DFT results

transition-state theory on rev-vdW-DF2//r²SCAN+rVV10 predicts that the reaction [C4H10O2Si]H* + HfCl4 → [C4H10O2Si]HfCl3* + HCl at a full inhibitor layer of butyltrihydroxysilane (bound by Si(nBu)(OH)3 + H* → SiC4H11O2* + H2O; 2.8 per nm²) on amorphous SiO2 film surface with an areal OH density of 4.1/nm² (1.45 nm² supercell, gas pressure 10 Pa) (remark: not checked against measurements; one patch of a glass that a learned potential made; the slab has a lower form; with estimated vibrations) has a base-10 logarithm of the per-site net rate in s⁻¹ at 150 °C, assuming no competing reactions of 4.0, a base-10 logarithm of the per-site net rate in s⁻¹ at 250 °C, assuming no competing reactions of 4.1 and a base-10 logarithm of the per-site net rate in s⁻¹ at 350 °C, assuming no competing reactions of 4.0.